Computed values

Formula; Symmetry; Case; Method; Lowest optical phonon at the zone centre (negative if imaginary) [cm⁻¹]
Ta4AlW5; P4/mmm; -; r2SCAN; 45.60
SrFeCoP2; I-4m2; -; MACE-MPA-0 (machine-learned potential); 116.8
Te2O3F2; P-1; -1% (001) biaxial strain; r²SCAN+D3(BJ); 77.90
LaPtSi; I41md; -; HSE06; 65.18
MAX-phase niobium gallium carbide; -; +2.4% (11-20) biaxial strain; HSE06; 75.97
K4NiSb2S8; P-1; using the K4NiP2S8 cell parameters; HSE06; 43.03
BaSrAsI; R3m; -; r2SCAN; 55.49
molybdenum dinitride (MoN2); Fd-3m; -; rev-vdW-DF2; 96.00
CsLuCdBr6; P312; -; HSE06; 31.59
SbAsN6; R3; +1.5% uniaxial strain along [11-20], other dimensions held; r2SCAN; 127.2
LaAgMgAl4; P4/mmm; using the LaAgMgIn4 cell parameters; HSE12s; 41.79
Mo2TaNbC4; Pmmm; -; PBEsol; 74.49